First-principles data

Calculations on Cu1 Ir1 La2 Mg4 (space group Amm2, no. 38) with DFT-r2SCAN yield a number of electrons in occupied 5d states per La atom of 2.8, a DOS-weighted average of E − E$_F$ over occupied La 5d states of -1.88 eV, a number of electrons in occupied 4f states per La atom of 0.2, a DOS-weighted average of E − E$_F$ over occupied La 4f states of -1.40 eV, a number of electrons in occupied 5d states per Ir atom of 8.5 and a DOS-weighted average of E − E$_F$ over occupied Ir 5d states of -2.34 eV.
With DFT-r2SCAN, we obtain for Ca2 Ir1 O6 Sr2 (space group C2, no. 5) a net spin moment of 0.09 μB/atom.
Calculations on Bi1 Na4 Sb3 Te8 (space group R$\bar{3}$m, no. 166) with r2SCAN+rVV10 yield a minimum Sb–Te interatomic distance of 3.08 Å, a minimum Bi–Te interatomic distance of 3.13 Å and a minimum Na–Te interatomic distance of 3.19 Å.
Calculations on Al2 Ho3 Ni6 (space group Im$\bar{3}$m, no. 229) with DFT-r2SCAN yield a CIELAB lightness L* of 85, a redness (a*) of -1, a b* of 11 and a C*$_{ab}$ of 11.